Calculated properties

Crystal & Space group & Method & Result \\
\hline
TiTaO4 & Pc & r2SCAN+U & elastic stiffness constant C$_{44}$ 82.1 GPa; elastic stiffness constant C$_{55}$ 103 GPa; elastic stiffness constant C$_{66}$ 87.9 GPa; elastic stiffness constant C$_{15}$ -4.3 GPa; elastic stiffness constant C$_{25}$ 7.9 GPa; elastic stiffness constant C$_{35}$ -43.4 GPa \\
tetragonal Y$_2$Pt$_9$Ga & P4/mmm, tetragonal & DFT-r2SCAN & elastic stiffness constant C$_{11}$ 264 GPa; elastic stiffness constant C$_{12}$ 163 GPa; elastic stiffness constant C$_{13}$ 169 GPa; elastic stiffness constant C$_{33}$ 271 GPa; elastic stiffness constant C$_{44}$ 87.3 GPa; elastic stiffness constant C$_{66}$ 79.1 GPa \\
tetragonal SrCo$_2$AsP & I4mm, tetragonal & DFT-HSE06 & theoretical band gap 0.00 eV \\
K2AgYbCl6 & R-3m & r2SCAN+rVV10 & energy above the convex hull 53 meV atom⁻¹; cohesion energy 3.53 eV per atom; calculated density 3.35 g/cm3; DFT+SOC formation energy -2.026 eV per atom \\